Calculated properties

When Ba₂TiO₄ (barium orthotitanate) [No. 139] (using the Sr₂TiO₄ cell parameters) is calculated with GGA-PBEsol, the static dielectric constant κ is 38.8.